Compound, Space group, System, Functional, Remark, Result
KVOBr₃Cl, "P1, #1", ε_biax = -0.75% in the (001) plane, hybrid DFT (HSE06), -, calculated band gap 2.0 eV
Al₂In₂N₂PAs, "Pmm2, #25", ε_biax = +1% in the (100) plane, hybrid DFT (HSE06), -, lowest optical phonon at the zone centre (negative if imaginary) 87.98 cm⁻¹
SnGe₂Sb₂Te₆, "R3m, #160", at 2 GPa, r2SCAN+rVV10, without LO-TO splitting, highest zone-center phonon frequency 190 cm⁻¹
cubic perovskite BaMoO₃, "Pm3̄m, #221", "-3% uniaxial deformation along [111], cell otherwise fixed", HSE12s+SOC, -, calculated band gap 0.0 eV